First-principles data

monoclinic Y3W2SbO12 (P2, #3) by HSE06 => calculated direct band gap 2.95 eV